Compound & Symmetry & System & Method & Remark & Result \\
\hline
Bi$_{2}$MnMgS$_{4}$Br$_{2}$ (110) surface & C2/m & 11.1 Å thick & DFT-HSE06 & not the ground state & largest spin moment on one atom 4.571 μB \\
Al$_{2}$Cu$_{2}$AuAgMn$_{2}$ & P$\bar{4}$m2 & - & DFT-PBEsol & - & largest spin moment on one atom 3.525 μB; magnetocrystalline anisotropy (positive for an easy axis) 0.011 meV/atom; magnetocrystalline anisotropy per volume (positive for an easy axis) 0.120 MJ/m³; orbital moment of the most magnetic element 0.004 μB; energy of mixing from MnAuCuAl and MnAgCuAl in the F-43m structure 1.701 meV/atom \\
vanadium dioxide & Pbca & - & BEEF-vdW & - & largest spin moment on one atom 1.069 μB \\
Fe$_{4}$Mn$_{3}$ (101) surface & I4/mmm & 8.2 Å thick & r2SCAN+rVV10 & doubtful: the cells may differ in a second way, such as a distortion that only some of them made, so their differences needn't come from the stated change & largest spin moment on one atom 4.080 μB \\
VRb$_{2}$F$_{2}$Cl$_{4}$ (110) surface & C2/m & 16.8 Å thick & DFT-PBEsol & - & largest spin moment on one atom 0.763 μB \\
Co$_{7}$Ge$_{3}$Si & P3m1 & point defect $\mathrm{Ni_{Co}}$ (next to 6 Co, 2 Ge and 3 Si), substituted fraction x = 1/21 & DFT-r2SCAN & - & largest spin moment on one atom 1.811 μB \\
VTaNa$_{2}$Se$_{4}$ (11$\bar{2}$0) surface & P$\bar{6}$m2 & 3.5 Å thick & PBEsol+SOC & - & largest spin moment on one atom 1.976 μB; largest orbital moment on one atom, in size 0.013 μB \\
rhombohedral NiLaO$_{3}$ & - & - & HSE12 & - & largest spin moment on one atom 1.293 μB \\
ReCoSr$_{2}$O$_{6}$ & P2$_{1}$/c & - & AM05 & not the ground state & largest spin moment on one atom 2.245 μB \\
WRb$_{3}$O$_{3}$F$_{3}$ & R3 & point defect $\mathrm{N_{O}}$, substituted fraction x = 1/9 & MS1 & doubtful: differences from other cells or methods may come from unequal k-meshes, smearings or other settings & largest spin moment on one atom 0.512 μB \\
TiCr$_{2}$O$_{4}$ & C2/c & - & vdW-DF-cx & - & largest spin moment on one atom 3.331 μB \\
GaAl3As4 & P3m1 & neutral Al vacancy (site 1 of 6), 64-atom cell & DFT-PBEsol & - & largest spin moment on one atom 0.213 μB \\
TiLiSi$_{2}$O$_{6}$ & C2/c & - & r2SCAN+D3(BJ) & - & largest spin moment on one atom 0.721 μB \\
Sn$_{2}$VSe$_{6}$ & C2/m & - & HSE06+D3(BJ) & - & largest spin moment on one atom 1.414 μB \\
CuLiNaF$_{6}$ & P312 & - & HSE03 & - & largest spin moment on one atom 0.838 μB \\
Co$_{2}$Rb$_{5}$O$_{4}$ & P$\bar{1}$ & - & DFT-PBEsol & - & largest spin moment on one atom 2.139 μB \\